First-principles data

r²SCAN shifted to the HSE06 gap run on Cr2Cs3O8H (space group C2/c) finished: index of refraction at 589 nm approximately perpendicular to the bc-plane = 1.83, refractive index at 589 nm at 8° to the c axis = 1.91, index of refraction for b-polarized light (589 nm) = 1.93
r²SCAN+rVV10 run on C10H7CuN7O (space group P-1) finished: number of 3d electrons per copper atom in filled states = 9.2, Cu 3d-band center vs. VBM (occupied states) = -2.08 eV, number of 2p electrons per carbon atom in filled states = 2.5, C 2p-band center vs. VBM (occupied states) = -4.87 eV, number of 2p electrons per oxygen atom in filled states = 4.6, O 2p-band center vs. VBM (occupied states) = -4.59 eV
r²SCAN run on LaFe2GeC (space group Cmcm) finished: magnetic moment = 0.00 μB/atom
r²SCAN+rVV10 run on Hg3RbBr7 (space group C2/m) finished: Vzz at the Rb nucleus = -5.65 ×10²¹ V/m², electric field gradient asymmetry η at the rubidium nucleus = 0.17, magnitude of the Rb quadrupole coupling constant = 18.2 MHz, highest Rb NQR frequency = 9.16 MHz